| crystal | space group | system | theory | traction (at a rigid opening of 1.05 Å) [GPa] | traction (at a rigid opening of 1.4 Å) [GPa] | traction (at a rigid opening of 1.9 Å) [GPa] | traction (at a rigid opening of 2.6 Å) [GPa] | traction (at a rigid opening of 3.6 Å) [GPa] |
|---|---|---|---|---|---|---|---|---|
| Ru | P6_3/mmc, #194 | cleavage fracture on (01-12) planes, split where the atomic layer spacing is 0.53 Å | r2SCAN meta-GGA | 34.0 | 25.5 | 15.6 | 7.07 | 2.16 |